First-principles data

| Crystal | Symmetry | Case | Theory | Remark | E_surf [J/m^2] |
|---|---|---|---|---|---|
| hexagonal CeNiZn intermetallic | P-62m | (10-10) surface plane, 17.8-Å-thick slab | PBEsol | - | 1.61 |
| ZrCoNiZn | F-43m | (110) surface, 4.2 Å film | HSE06 | doubtful: it includes the strain energy of another functional's geometry | 1.74 |
| (100) tetragonal gold thallium sulfide AuTlS2 surface | P4/mbm | 3.7-Å-thick slab | HSE06 | - | 0.15 |
| Ag2Ga2SSe3 | C2 | (100) surface, 5.4 Å film | GAM | doubtful: it includes the strain energy of another functional's geometry | 0.51 |
| Pb3Sn2SeTe4 | I4/mmm | (100) surface, 4.5 Å film | HISS | doubtful: it includes the strain energy of another functional's geometry | 0.16 |
| Hf2TiMoSi2 | P21/m | (100) surface, 13.8 Å film | HSE12s | doubtful: it includes the strain energy of another functional's geometry | 2.69 |
| orthorhombic TiMn2Ga3 intermetallic | Cmmm | (100) surface plane, 7.6-Å-thick slab | PBEsol | doubtful | 1.59 |
| cubic MnRhCoZn intermetallic | F-43m | (110) surface plane, 4.1-Å-thick slab | HSE06 | doubtful: it includes the strain energy of another functional's geometry | 1.19 |
| tetragonal ScTi4Ir5 intermetallic | P4/mmm | (101) surface plane, 8.7-Å-thick slab | r2SCAN+SOC | doubtful: it includes the strain energy of another functional's geometry | 2.56 |
| rhombohedral Sc4RhPd2Ga intermetallic | R-3m | (10-10) surface plane, 4.0-Å-thick slab | PBEsol | - | 1.57 |
| NaAg2Cl3 | I4/mmm | (100) surface, 3.9 Å film | AM05 | doubtful: it includes the strain energy of another functional's geometry | 0.28 |
| tetragonal SrNi2Ga2 intermetallic | I4/mmm | (100) surface plane, 12.4-Å-thick slab | r2SCAN+rVV10 | - | 1.28 |
| (11-20) rhombohedral HgGaSbTe surface | R3m | 11.1-Å-thick slab | PBEsol | - | 0.32 |
| (100) tetragonal UPS surface | P4/nmm | 9.3-Å-thick slab | PBEsol+D4 | doubtful: it includes the strain energy of another functional's geometry | 1.83 |
| (100) tetragonal barium zinc germanide BaZnGe3 surface | I4mm | 9.4-Å-thick slab | PBEsol | - | 0.60 |
| (100) tetragonal strontium iron rhodium arsenide SrFeRhAs2 surface | I-4m2 | 7.9-Å-thick slab | PBEsol | doubtful | 1.18 |
| TaRu3 | P63/mmc | (0001) surface, 8.7 Å film | PET-MAD-S 1.6 (machine-learned potential) | - | 2.53 |
| (001) tetragonal Ag4SiO4 surface | P42/n | 7.0-Å-thick slab | vdW-DF3-opt2 | doubtful: it includes the strain energy of another functional's geometry | 0.76 |
| FrRuF6 | R-3m | (11-20) surface, 4.1 Å film | HISS | doubtful: it includes the strain energy of another functional's geometry | 0.08 |
| Sc2Zn2O5 | P-3m1 | (10-10) surface, 11.0 Å film | HSE06 | - | 1.14 |
| (10-11) hexagonal ZnTiO3 surface | - | 16.7-Å-thick slab | HISS | doubtful: it includes the strain energy of another functional's geometry | 1.23 |
| (100) tetragonal MoGeSi surface | P4/nmm | 3.4-Å-thick slab | HSE06 | doubtful: it includes the strain energy of another functional's geometry | 2.13 |
| (0001) hexagonal Ir surface | P63/mmc | 11.1-Å-thick slab | HSE06 | doubtful: it includes the strain energy of another functional's geometry | 2.84 |
| tetragonal Mg4AgGa5 intermetallic | P4/mmm | (110) surface plane, 4.2-Å-thick slab | PBEsol | - | 0.77 |
| monoclinic Ta4Mo3 intermetallic | C2/m | (100) surface plane, 5.1-Å-thick slab | HSE06 | doubtful: it includes the strain energy of another functional's geometry | 3.12 |
| tetragonal VPt4 intermetallic | I4/m | (101) surface plane, 9.8-Å-thick slab | BEEF-vdW | doubtful: it includes the strain energy of another functional's geometry | 2.14 |
| (010) monoclinic Bi2InS4I surface | C2/m | 3.9-Å-thick slab | LDA | doubtful: it includes the strain energy of another functional's geometry | 0.36 |
| (001) tetragonal platinum germanide Pt8Ge surface | I4/mmm | 7.9-Å-thick slab | r2SCAN+SOC | doubtful: it includes the strain energy of another functional's geometry | 1.78 |
| (111) cubic scandium tin nitride Sc6Sn2N surface | Fm-3m | 15.4-Å-thick slab | HSE06 | doubtful: it includes the strain energy of another functional's geometry | 1.11 |
| (10-10) hexagonal chromium palladium phosphide CrPdP surface | P-62m | 16.4-Å-thick slab | HISS | doubtful: it includes the strain energy of another functional's geometry | 1.27 |
| (100) monoclinic Ga3PAs2 surface | C2 | 17.8-Å-thick slab | vdW-DF-cx | doubtful: it includes the strain energy of another functional's geometry | 0.88 |
| (101) tetragonal titanium antimonide Ti3Sb surface | I4/mcm | 4.6-Å-thick slab | PET-OMAD-S (machine-learned potential) | - | 1.44 |